Calculations on the Ga_Sn defect in CaSnZn (F-43m) (sublattice concentration 1/8) with PET-MAD-S 1.6 (machine-learned potential) yield a substitutional energy of 0.86 eV.
Calculations on the Li_Nb defect in A15 Nb3Pt (Pm-3n) (sublattice concentration 1/24) with HSE06 hybrid DFT (remark: doubtful: it includes the strain energy of another functional's geometry) yield a substitutional energy of 0.73 eV.
Calculations on Sn substituting for Te in wurtzite ZnTe (P63mc) (1 in 18) with r2SCAN meta-GGA (remark: doubtful) yield a substitutional energy of 3.01 eV.
Calculations on the Zn_Al defect (next to 12 Al) in AgAl4Cu2 (R-3m) (sublattice concentration 1/16) with PET-OMat-S (machine-learned potential) yield a substitutional energy of 0.07 eV.
Calculations on the Si_Ga defect (next to 4 As) in Al4As5Ga2Sb (R3) (sublattice concentration 1/8) with PET-MAD-S 1.6+D3(BJ) (machine-learned potential) yield a substitutional energy of 0.83 eV.
Calculations on the Se_Zn defect in chalcopyrite zinc germanium phosphide (sublattice concentration 1/8) with HSE06 hybrid DFT (remark: doubtful: it includes the strain energy of another functional's geometry) yield a substitutional energy of 3.13 eV.
With DFT (PBEsol), we obtain for the Si_Ga defect in Al3GaSb4 (Pm) (sublattice concentration 1/4) a substitutional energy of 1.28 eV.
Calculations on the Ag_Cu defect in CuHf6Pd (C2/m) (sublattice concentration 1/4) with BEEF-vdW (remark: doubtful: it includes the strain energy of another functional's geometry) yield a substitutional energy of 0.34 eV.
With r2SCAN+D3(BJ), we obtain for the Ta_Nb defect in C5Hf2Nb2V (R-3m) (sublattice concentration 1/8) (remark: doubtful: the cells may differ in a second way, such as a distortion that only some of them made, so their differences needn't come from the stated change) a substitutional energy of -0.27 eV.
With HSE06 hybrid DFT, we obtain for the Y_Sc defect (site 2 of 2) in As5Sc6Te (C2/m) (sublattice concentration 1/18) (remark: doubtful: it includes the strain energy of another functional's geometry) a substitutional energy of -0.29 eV.
Calculations on the Au_Co defect in CsCl-type cobalt monosilicide (Pm-3m) (sublattice concentration 1/16) with optB88-vdW (remark: doubtful: it includes the strain energy of another functional's geometry) yield a substitutional energy of 3.14 eV.
With r2SCAN+SOC, we obtain for the Mo_Ti defect in C11b PdTi2 (sublattice concentration 1/18) (remark: doubtful) a substitutional energy of 1.09 eV.